Simulation summary

[DFT-PBEsol] Al2CuAgO4 [P-6m2]: softest optical mode frequency at q = 0 (negative if unstable) = 62.55 cm⁻¹, average high-frequency dielectric constant = 5.831, polarization-averaged long-wavelength refractive index = 2.415, birefringence n∥ − n⊥ relative to the optic axis = -0.245
[MACE-MPA-0 (machine-learned potential)] Y3GeS2 [C2/c]: softest optical mode frequency at q = 0 (negative if unstable) = 100.3 cm⁻¹
[DFT-PBEsol] MgGa2 [I4/mmm]: softest optical mode frequency at q = 0 (negative if unstable) = 78.40 cm⁻¹
[SevenNet-0 (machine-learned potential)] V8Al [Immm]: softest optical mode frequency at q = 0 (negative if unstable) = 69.01 cm⁻¹